First-principles data

According to r²SCAN with hybrid band edges, the GaN/Ti<sub>0.9</sub>Si<sub>0.1</sub>O<sub>2</sub> interface (remark: a learned potential made the glass; this method missed its lab check) has a hole injection barrier of 1.289 eV.